Calculated properties

Compound; Case; Functional; Remark; Result
Si_In at the TiN(001)/InP(001) interface; 1.43×10¹⁴/cm²; HSE06; "an idealized interface; the same calculation in r2SCAN failed its lab check on Si and Ge"; energy relative to the main interface site (in place of In, in the fourth atomic layer of InP) 0.00 eV
N in place of Si at the interface of PtSi(110) on Si(111); 1.3×10¹⁴ per cm²; HSE06; "another sort of site lies lower; an idealized interface; the same calculation in r2SCAN failed its lab check"; "energy relative to the main interface site (in place of Si, in the third atomic layer of Si) 1.35 eV; energy relative to the main interface site (in place of Si, in the first atomic layer of PtSi) 0.00 eV; energy relative to the main interface site (in place of Pt, in the second atomic layer of PtSi) -1.10 eV; energy relative to the main interface site (in place of Si, in the interior of PtSi) 3.63 eV"
F as an interstitial at the interface of TiN(111) on 4H-SiC(0001); 3.05×10¹⁴ per cm²; HSE06; "the contact is strongly strained; an idealized interface; the same calculation in r2SCAN failed its lab check on Si and Ge"; "energy relative to the main interface site (as an interstitial, in the interior of 4H-SiC) 1.98 eV; energy relative to the main interface site (as an interstitial, in the interface) 0.00 eV; energy relative to the main interface site (as an interstitial, in the interior of TiN) 1.38 eV"
F_i at the Si0.75Ge0.25/Si(001) heterointerface; 1.69×10¹⁴/cm²; r2SCAN; the alloy is an ordered stand-in; "energy relative to the main interface site (as an interstitial, in the interior of Si) 0.04 eV; energy relative to the main interface site (as an interstitial, in the interface) 0.00 eV; energy relative to the main interface site (as an interstitial, in the interior of Si0.75Ge0.25) 0.00 eV"
Pt substituting for Ni at the NiSi(010)/Si(001) interface; 1.69×10¹⁴/cm²; HSE06; "an idealized interface; the same calculation in r2SCAN failed its lab check"; "energy relative to the main interface site (in place of Ni, in the second atomic layer of NiSi) 0.00 eV; energy relative to the main interface site (in place of Ni, in the interior of NiSi) 0.55 eV"
C54-TiSi2(111)/Si(001) interface with interstitial F; 1.12×10¹⁴/cm²; r2SCAN; "another sort of site lies lower; an idealized interface; this method failed its lab check"; "energy relative to the main interface site (as an interstitial, in the interior of Si) 1.99 eV; energy relative to the main interface site (as an interstitial, in the interface) 0.00 eV; energy relative to the main interface site (as an interstitial, in the interior of C54-TiSi2) 3.25 eV; energy relative to the main interface site (in place of Si, in the interior of C54-TiSi2) 2.70 eV"
B in place of Ge at the interface of NiGe(001) on Ge(001); 1.03×10¹⁴ per cm²; r2SCAN; "another sort of site lies lower; the contact is strongly strained; an idealized interface; this method failed its lab check"; "energy relative to the main interface site (in place of Ge, in the second atomic layer of NiGe) 0.00 eV; energy relative to the main interface site (in place of Ge, in the interior of NiGe) 0.82 eV"
N_Ge at the GaAs/Ge(001) heterointerface; 1.55×10¹⁴/cm²; HSE06; -; "energy relative to the main interface site (in place of Ge, in the interior of Ge) 0.40 eV; energy relative to the main interface site (in place of Ge, in the second atomic layer of Ge) 0.00 eV"
H as an interstitial at the interface of Pt(001) on GaN(0001); 1.42×10¹⁴ per cm²; HSE06; "a lone dopant may differ; an idealized interface; the same calculation in r2SCAN failed its lab check on Si and Ge"; "energy relative to the main interface site (as an interstitial, in the interior of GaN) 2.47 eV; energy relative to the main interface site (as an interstitial, in the interface) 0.00 eV; energy relative to the main interface site (as an interstitial, in the interior of Pt) 0.68 eV"
NiSi2(001)/Si(001) junction with Pt replacing Ni at the interface; 1.69×10¹⁴/cm²; r2SCAN; "an idealized interface; this method failed its lab check"; "energy relative to the main interface site (in place of Si, in the interior of Si) 1.35 eV; energy relative to the main interface site (in place of Ni, in the first atomic layer of NiSi2) 0.00 eV; energy relative to the main interface site (in place of Ni, in the third atomic layer of NiSi2) 0.03 eV; energy relative to the main interface site (in place of Ni, in the interior of NiSi2) 0.13 eV; energy relative to the main interface site (in place of Si, in the interior of NiSi2) 0.28 eV"
interstitial hydrogen segregated at the NiSi(010)/Si(001) interface; 1.69×10¹⁴/cm²; HSE06; "another sort of site lies lower; this method puts another site lower; an idealized interface; the same calculation in r2SCAN failed its lab check"; "energy relative to the main interface site (as an interstitial, in the interior of Si) 1.29 eV; energy relative to the main interface site (as an interstitial, in the interface) -0.06 eV; energy relative to the main interface site (in place of Si, in the first atomic layer of NiSi) -0.40 eV; energy relative to the main interface site (as an interstitial, in the interior of NiSi) 0.54 eV"
In incorporated on Ge or Si sites at the boundary between the Si0.5Ge0.5 layer and the underlying Si(001); 1.69×10¹⁴/cm²; r2SCAN; the alloy is an ordered stand-in; "energy relative to the main interface site (in place of Si, in the second atomic layer of Si0.5Ge0.5) 0.00 eV; energy relative to the main interface site (in place of Ge, in the interior of Si0.5Ge0.5) 0.04 eV; energy relative to the main interface site (in place of Si, in the interior of Si0.5Ge0.5) -0.05 eV"